Calculated properties

## Fe2Sb2O7 (space group C2/m)
r2SCAN meta-GGA results
remark: not the ground state
mean density of states in a window of roughly ±0.4 eV centred on EF: 0.241 states/eV per atom
spin polarisation of the electronic states near the Fermi level: -85.79 %
Voigt–Reuss–Hill shear modulus: 25.80 GPa
polycrystalline Young's modulus (Hill): 70.15 GPa
maximum atom-resolved spin moment: 3.606 μ_B
Hill-averaged Poisson ratio: 0.359

## MoCo₂B₂ (space group I4/mmm)
GGA-PBEsol results
calculated bandgap energy: 0.00 eV

## ordered Nb₂CSe₀.₅S₀.₅Te (space group Cm), +1.5% biaxial strain in the (100) plane
vdW-DF-cx results
mean density of states in a window of roughly ±0.2 eV centred on EF: 0.193 states/eV per atom

## Ruddlesden-Popper Ba₂ZrO₄
r2SCAN+D3(BJ) results
remark: without LO-TO splitting
highest Γ-point phonon frequency: 538 cm⁻¹

## SrAuAs (space group P-6m2)
HSE06 hybrid DFT results
atomic volume: 25.1 Å3/atom

## SrBe2As2 (space group I4/mmm)
BEEF-vdW results
elastic modulus C13: 27.25 GPa
elastic modulus C33: 111.8 GPa
elastic modulus C44: 16.11 GPa
Hill-averaged Poisson ratio: 0.294
longitudinal acoustic velocity (polycrystalline average): 4.670 km s⁻¹
transverse sound velocity vt of the polycrystalline aggregate: 2.521 km s⁻¹

## Zr3TaC2N2 (space group R-3m), -1.5% biaxial strain in the (0001) plane
r2SCAN meta-GGA results
minimum optical phonon frequency ω_min at the Γ point (imaginary modes negative): 113.8 cm⁻¹

## Au₃NbSe₄ (space group P4̄3m)
HSE06 hybrid DFT results
electron effective mass m*: 0.26 mₑ

## Cu₂CoSiSe₄ (space group Fmm2)
WC results
mean density of states in a window of roughly ±0.4 eV centred on EF: 0.424 states/eV per atom
maximum atom-resolved spin moment: 1.902 μ_B

## ScRh₂NiB (space group P4/mmm)
r2SCAN meta-GGA results
a: 4.099 Å
lattice parameter c: 3.857 Å
mass density: 8.206 g cm⁻³
⟨dNN⟩: 2.154 Å

## FrAuS (space group Cmcm)
GGA-PBEsol results
total (electronic + ionic) dielectric constant: 9.6

## Mg₃In₂ (space group P3̄m1)
r2SCAN meta-GGA results
atomic volume: 25.2 Å3/atom

## Hf₂IrAg (space group P4/mmm)
GGA-PBEsol results
remark: without LO-TO splitting
highest Γ-point phonon frequency: 177 cm⁻¹

## Si₄C₃Ge (space group P4̄3m), +3% biaxial strain in the (001) plane
MACE-MPA-0 (machine-learned potential) results
strain energy per atom: 15.47 meV per atom
mean in-plane stress σ∥ (positive = tensile): 6.382 GPa

## Ba₂SH₂ (space group I4/mmm)
PET-OMat-S+D3(BJ) (machine-learned potential) results
largest normal-mode wavenumber at the simulation cell's Brillouin-zone center: 920.9 cm⁻¹

## SrZn2Ge2 (space group P-3m1)
WC results
atomic volume: 22.3 Å3/atom

## ordered Ca₄Sn₀.₅Ge₀.₅P (space group I4/mmm)
HSE06 hybrid DFT results
bulk modulus B: 40 GPa

## ordered Ba₀.₅Ca₀.₅N₂ (space group C2), -3% biaxial strain in the (001) plane
r2SCAN meta-GGA results
calculated bandgap energy: 0.00 eV

## CsPbBiF₆ (space group P312)
DFT-LDA results
formation energy per atom: -2.47 eV/atom

## V₄MoAl (space group P4/mmm)
GGA-PBEsol results
mean density of states in a window of roughly ±0.4 eV centred on EF: 0.961 states/eV per atom

## Zr₃Ga₅ (space group Pmmm)
HSE12 results
calculated bandgap energy: 0.00 eV

## Heusler ScCu2In (space group Fm-3m)
GGA-PBEsol results
a: 6.321 Å
mass density: 7.544 g cm⁻³
⟨dNN⟩: 2.737 Å
measured: a = 6.362 Å (MnCu2Al type)

## TiSi₃C₄ (space group P4̄m2)
r2SCAN meta-GGA results
formation energy per atom: -0.27 eV/atom

## BaHf₂As₂ (space group I4/mmm)
optB86b-vdW results
atomic volume: 25.2 Å3/atom